{"formula": "SrRuO3 (monostrontium ruthenate)", "sg": "#12", "case": "(3 1 -2) surface plane, outermost layer SrRuO3, subsurface SrRuO3", "xc": "r2SCAN", "outer atoms move out from slab middle (Sr) [Å]": 0.10, "outer atoms move out from slab middle (Ru) [Å]": -0.20}